| Formula | Space group | Case | Functional | Average κL at room temperature [W/mK] | κL (⊥ c, 300 K) [W/mK] | c-axis lattice thermal conductivity at room temperature [W/mK] | Isotropic average of the lattice thermal conductivity tensor at room temperature in the absence of isotopic disorder [W/mK] |
|---|---|---|---|---|---|---|---|
| Al₃AsSb₂ | P3m1, trigonal | at 1 GPa | PET-OMAD-S (machine-learned potential) | 26.90 | 28.64 | 23.42 | 27.27 |